{"formula": "V_O near the a-HfO2/a-Al2O3 interface", "case": "site with 1 Al and 2 Hf neighbors in amorphous Al2O3, 0.1 Å away from interface 1", "xc": "HSE06 hybrid DFT", "remark": "one site in one model; one charge is only metastable; the glass itself may hold the carrier; the defect moves or rebonds away from this site; a nearby site is lower; a lower state of another sort isn't counted; a lower structure may be missing; this method missed its lab check; includes rebonding", "vertical transition level relative to the a-HfO2 valence band maximum, q = +1 → +2 [eV]": 2.33, "mass-weighted displacement ΔQ between charge states +2 and +1 [amu^½ Å]": 14.5}
{"formula": "Mg_Hf defect near the interface between amorphous HfO2 and the amorphous SiO2 beneath it", "case": "at a depth of 0.2 Å in amorphous SiO2 from interface 2, 7-fold coordinated by O", "xc": "HSE06 hybrid DFT", "remark": "one site in one model; a metastable level; not converged with the cell's size; this method missed its lab check; includes rebonding", "vertical transition level relative to the a-HfO2 valence band maximum, q = -1 → -2 [eV]": 2.78, "E_relax after vertical transition (-1 → -2) [eV]": 1.93, "mass-weighted displacement ΔQ between charge states -1 and -2 [amu^½ Å]": 15.5}